Calculations on an O atom (bonded to 3 Ga; 2.60 Å from the defect) at interstitial H (charge -1; as H on metal; nearest metals Ga at 1.5 Å, Ga at 2.5 Å, Ga at 2.8 Å, Ga at 2.9 Å and Ga at 2.9 Å) in amorphous Ga-Zn mixed oxide with a molar Ga-to-Zn ratio of 5:1 with LAK on r2SCAN geometries (remark: such values missed their lab check; a learned potential made the glass; usually not the lowest form at this charge; includes a lasting rearrangement of the glass) yield a ¹⁷O quadrupole coupling constant (C_Q) of 5.96 MHz.

With r2SCAN meta-GGA, we obtain for an O atom (bonded to 1 In and 2 Zn; 3.24 Å from the defect) at an O vacancy (charge +2; the missing O was bonded to 1 In, 1 Ga and 2 Zn; nearest metals Ga at 2.3 Å, Zn at 2.3 Å, Zn at 2.5 Å, In at 2.6 Å and Zn at 3.1 Å) in a-InGaZnO (In:Ga:Zn = 3:2:1) (remark: such values missed their lab check; a learned potential made the glass) a ¹⁷O quadrupole coupling constant (C_Q) of 6.84 MHz and an asymmetry parameter of the nuclear quadrupole interaction of 0.54.

With LAK on r2SCAN geometries, we obtain for an O atom (bonded to 1 In, 1 Ga and 1 Zn; 2.46 Å from the defect) at interstitial H (charge +1; as a hydroxyl; nearest metals Zn at 2.3 Å, Ga at 2.5 Å, Zn at 2.5 Å, In at 2.7 Å and Ga at 2.9 Å) in a-InGaZnO (In:Ga:Zn = 2:1:2) (remark: such values missed their lab check; a learned potential made the glass) a ¹⁷O quadrupole coupling constant (C_Q) of 5.10 MHz.

With r2SCAN meta-GGA, we obtain for an O atom (bonded to 2 In and 2 Zn; 3.24 Å from the defect) at interstitial H (charge -1; as H on metal; nearest metals Zn at 1.6 Å, In at 2.0 Å, Zn at 2.4 Å, Zn at 2.6 Å and Zn at 3.2 Å) in a-InGaZnO (In:Ga:Zn = 5:1:6) (remark: such values missed their lab check; a learned potential made the glass; usually not the lowest form at this charge; includes a lasting rearrangement of the glass) a ¹⁷O quadrupole coupling constant (C_Q) of -2.08 MHz and an asymmetry parameter of the nuclear quadrupole interaction of 0.24.

Calculations on an O atom (of a hydroxyl; neighbours Ga at 1.98 Å (which has 5 O), In at 2.03 Å (4 O); H at 0.990 Å; 0.99 Å from the defect) at interstitial H (charge +1; as a hydroxyl; nearest metals In at 2.4 Å, Ga at 2.4 Å, Ga at 2.5 Å, In at 2.6 Å and In at 3.8 Å) in amorphous In-Ga mixed oxide with a molar In-to-Ga ratio of 1:1 with LAK on r2SCAN geometries (remark: such values missed their lab check; a learned potential made the glass) yield a ¹⁷O quadrupole coupling constant (C_Q) of 6.31 MHz and an asymmetry parameter of the nuclear quadrupole interaction of 0.42.

Calculations on an O atom (bonded to 1 Ga and 2 Zn; 2.89 Å from the defect) at an O vacancy (charge 0; the missing O was bonded to 2 Ga and 1 Zn; nearest metals Ga at 1.6 Å, Zn at 1.7 Å, Ga at 2.8 Å, Zn at 3.0 Å and Ga at 3.2 Å) in amorphous Ga-Zn mixed oxide with a molar Ga-to-Zn ratio of 1:1 with HSE06 on r2SCAN geometries (remark: such values missed their lab check; a learned potential made the glass) yield a ¹⁷O quadrupole coupling constant (C_Q) of 4.73 MHz.

With HSE06 on r2SCAN geometries, we obtain for an O atom (bonded to 3 In; 3.42 Å from the defect) at an O vacancy (charge 0; the missing O was bonded to 2 In and 1 Ga; nearest metals In at 1.6 Å, Ga at 1.6 Å, In at 2.3 Å, In at 3.2 Å and Ga at 3.5 Å) in amorphous In-Ga oxide (In:Ga = 3:1) (remark: such values missed their lab check; a learned potential made the glass) a ¹⁷O quadrupole coupling constant (C_Q) of 6.44 MHz.

Calculations on an O atom (bonded to 4 Zn; to 3 Zn without the defect; 3.25 Å from the defect) at an O vacancy holding two H (charge +2; as one H on metal and a hydroxyl; the missing O was bonded to 4 Zn; nearest metals Zn at 1.9 Å, Zn at 1.9 Å, Zn at 2.1 Å, Zn at 3.2 Å and Zn at 3.4 Å) in amorphous In-Zn oxide (In:Zn = 1:3) with HSE06 on r2SCAN geometries (remark: such values missed their lab check; a learned potential made the glass) yield a ¹⁷O quadrupole coupling constant (C_Q) of -2.09 MHz.

Calculations on an O atom (bonded to 1 Ga and 3 Zn; 3.21 Å from the defect) at an O vacancy with one H 2.6 Å away (charge -1; as H on metal; the missing O was bonded to 1 Ga and 2 Zn; the metals nearest to the vacant site are Zn at 1.4 Å, Zn at 1.5 Å, Zn at 1.8 Å, Ga at 2.5 Å and Zn at 2.9 Å) in amorphous Ga-Zn mixed oxide with a molar Ga-to-Zn ratio of 1:5 with r2SCAN meta-GGA (remark: such values missed their lab check; a learned potential made the glass; it may ionize in a larger cell; metals trap two of the electrons, and in HSE06 such forms are almost never as stable as charge +1) yield a ¹⁷O quadrupole coupling constant (C_Q) of -4.11 MHz and an asymmetry parameter of the nuclear quadrupole interaction of 0.60.

With HSE06 on r2SCAN geometries, we obtain for an O atom (bonded to 3 In; 3.64 Å from the defect) at an O vacancy holding one H (charge +1; as H on metal; the missing O was bonded to 2 In and 1 Ga; nearest metals In at 1.9 Å, Ga at 2.0 Å, In at 2.5 Å, In at 3.4 Å and In at 3.4 Å) in amorphous In-Ga oxide (In:Ga = 2:1) (remark: such values missed their lab check; a learned potential made the glass) a ¹⁷O quadrupole coupling constant (C_Q) of 5.74 MHz.

Calculations on an O atom (bonded to 3 In and 1 Ga; 2.87 Å from the defect) at an O vacancy (charge +2; the missing O was bonded to 1 In and 2 Ga; nearest metals Ga at 2.4 Å, In at 2.5 Å, Ga at 3.4 Å, In at 3.4 Å and Ga at 3.4 Å) in a-InGaZnO (In:Ga:Zn = 2:3:1) with r2SCAN meta-GGA (remark: such values missed their lab check; a learned potential made the glass; includes a lasting rearrangement of the glass) yield a ¹⁷O quadrupole coupling constant (C_Q) of 3.56 MHz and an asymmetry parameter of the nuclear quadrupole interaction of 0.64.

With LAK on r2SCAN geometries, we obtain for an O atom (bonded to 1 In and 3 Zn at 1.94 to 2.17 Å) in amorphous In-Zn mixed oxide with a molar In-to-Zn ratio of 1:2 (defect-free, melt-quenched sample 4) (remark: such values missed their lab check; a learned potential made the glass) a ¹⁷O quadrupole coupling constant (C_Q) of 2.73 MHz.

With HSE06 on r2SCAN geometries, we obtain for an O atom (bonded to 1 In and 3 Zn; 2.69 Å from the defect) at an O vacancy holding one H (charge -1; as H on metal; the missing O was bonded to 2 In and 1 Zn; nearest metals In at 1.7 Å, Zn at 1.8 Å, In at 2.6 Å, Zn at 2.8 Å and In at 3.0 Å) in amorphous In-Zn mixed oxide with a molar In-to-Zn ratio of 1:5 (remark: such values missed their lab check; a learned potential made the glass; it may ionize in a larger cell; metals trap two of the electrons, and in HSE06 such forms are almost never as stable as charge +1) a ¹⁷O quadrupole coupling constant (C_Q) of -2.99 MHz.

With HSE06 on r2SCAN geometries, we obtain for an O atom (bonded to 2 Ga and 2 Zn; 3.25 Å from the defect) at an O vacancy (charge +2; the missing O was bonded to 1 Ga and 3 Zn; nearest metals Zn at 1.7 Å, Ga at 2.3 Å, Ga at 2.6 Å, Zn at 2.8 Å and Zn at 2.8 Å) in amorphous In-Ga-Zn oxide (In:Ga:Zn = 1:3:6) (remark: such values missed their lab check; a learned potential made the glass; includes a lasting rearrangement of the glass) a ¹⁷O quadrupole coupling constant (C_Q) of -2.55 MHz.

Calculations on an O atom (bonded to 2 In and 2 Zn at 1.98 to 2.53 Å) in amorphous In-Zn mixed oxide with a molar In-to-Zn ratio of 5:1 (defect-free, melt-quenched sample 6) with r2SCAN with semicore states (remark: such values missed their lab check; a learned potential made the glass) yield a ¹⁷O quadrupole coupling constant (C_Q) of 2.42 MHz.

With LAK on r2SCAN geometries, we obtain for an O atom (bonded to 1 In and 2 Ga; 3.53 Å from the defect) at interstitial H (charge +1; as a hydroxyl; nearest metals In at 2.6 Å, In at 2.6 Å, In at 2.7 Å, In at 2.7 Å and In at 2.8 Å) in amorphous In-Ga-Zn oxide (In:Ga:Zn = 5:1:3) (remark: such values missed their lab check; a learned potential made the glass) a ¹⁷O quadrupole coupling constant (C_Q) of -3.99 MHz.

With r2SCAN meta-GGA, we obtain for an O atom (bonded to 2 Ga and 1 Zn; 3.26 Å from the defect) at interstitial H (charge +1; as a hydroxyl; nearest metals Ga at 2.4 Å, In at 2.7 Å, Ga at 3.0 Å, Zn at 3.1 Å and Ga at 3.4 Å) in a-InGaZnO (In:Ga:Zn = 1:4:1) (remark: such values missed their lab check; a learned potential made the glass) a ¹⁷O quadrupole coupling constant (C_Q) of 4.76 MHz and an asymmetry parameter of the nuclear quadrupole interaction of 0.41.

Calculations on an O atom (bonded to 1 In and 2 Zn; 2.55 Å from the defect) at an O vacancy with one H 3.6 Å away (charge -1; as H on metal; the missing O was bonded to 1 In and 3 Zn; the metals nearest to the vacant site are In at 2.0 Å, Zn at 2.1 Å, In at 2.4 Å, In at 2.6 Å and Zn at 3.1 Å) in amorphous In-Zn mixed oxide with a molar In-to-Zn ratio of 1:1 with r2SCAN meta-GGA (remark: such values missed their lab check; a learned potential made the glass; it may ionize in a larger cell; metals trap two of the electrons, and in HSE06 such forms are almost never as stable as charge +1) yield a ¹⁷O quadrupole coupling constant (C_Q) of -4.69 MHz and an asymmetry parameter of the nuclear quadrupole interaction of 0.63.

With LAK on r2SCAN geometries, we obtain for an O atom (neighbours Ga at 1.80 Å (which has 4 O), Zn at 1.96 Å (4 O), In at 2.13 Å (5 O); 3.04 Å from the defect) at interstitial H (charge -1; as H on metal; nearest metals In at 1.7 Å, Ga at 2.5 Å, Ga at 3.1 Å, Ga at 3.1 Å and In at 3.2 Å) in amorphous In-Ga-Zn oxide (In:Ga:Zn = 1:2:1) (remark: such values missed their lab check; a learned potential made the glass; usually not the lowest form at this charge) a ¹⁷O quadrupole coupling constant (C_Q) of -3.71 MHz and an asymmetry parameter of the nuclear quadrupole interaction of 0.71.

With r2SCAN with semicore states, we obtain for an O atom (bonded to 4 In at 2.05 to 2.34 Å) in amorphous In-Zn mixed oxide with a molar In-to-Zn ratio of 2:1 (defect-free, melt-quenched sample 8) (remark: such values missed their lab check; a learned potential made the glass; the sign means little, as η is near 1) a ¹⁷O quadrupole coupling constant (C_Q) of -1.54 MHz.

Calculations on an O atom (bonded to 1 In, 1 Ga and 2 Zn; 2.64 Å from the defect) at an O vacancy holding one H (charge -1; as H on metal; the missing O was bonded to 2 In and 2 Zn; nearest metals Zn at 1.7 Å, Zn at 2.0 Å, In at 2.1 Å, In at 2.1 Å and In at 3.1 Å) in a-InGaZnO (In:Ga:Zn = 1:1:2) with r2SCAN meta-GGA (remark: such values missed their lab check; a learned potential made the glass; it may ionize in a larger cell; metals trap two of the electrons, and in HSE06 such forms are almost never as stable as charge +1) yield a ¹⁷O quadrupole coupling constant (C_Q) of -3.85 MHz and an asymmetry parameter of the nuclear quadrupole interaction of 0.20.

With LAK on r2SCAN geometries, we obtain for an O atom (bonded to 3 Ga; 3.53 Å from the defect) at interstitial H (charge -1; as H on metal; nearest metals Ga at 1.5 Å, Ga at 2.3 Å, Ga at 2.9 Å, Ga at 3.3 Å and In at 3.4 Å) in amorphous In-Ga mixed oxide with a molar In-to-Ga ratio of 1:5 (remark: such values missed their lab check; a learned potential made the glass; usually not the lowest form at this charge) a ¹⁷O quadrupole coupling constant (C_Q) of 4.59 MHz.

With r2SCAN meta-GGA, we obtain for an O atom (bonded to 3 In; 3.93 Å from the defect) at interstitial H (charge -1; as a hydroxyl; nearest metals In at 2.6 Å, Zn at 2.8 Å, In at 2.8 Å, In at 2.9 Å and In at 3.0 Å) in a-InGaZnO (In:Ga:Zn = 3:1:1) (remark: such values missed their lab check; a learned potential made the glass; it may ionize in a larger cell; metals trap two of the electrons, and in HSE06 such forms are almost never as stable as charge +1; includes a lasting rearrangement of the glass) a ¹⁷O quadrupole coupling constant (C_Q) of 5.17 MHz and an asymmetry parameter of the nuclear quadrupole interaction of 0.46.

Calculations on an O atom (bonded to 2 Ga and 1 Zn; 2.97 Å from the defect) at an O vacancy (charge 0; the missing O was bonded to 2 Ga and 2 Zn; nearest metals Ga at 1.5 Å, Zn at 1.5 Å, Ga at 1.9 Å, Zn at 2.9 Å and Ga at 3.5 Å) in amorphous Ga-Zn mixed oxide with a molar Ga-to-Zn ratio of 1:2 with LAK on r2SCAN geometries (remark: such values missed their lab check; a learned potential made the glass) yield a ¹⁷O quadrupole coupling constant (C_Q) of 4.30 MHz.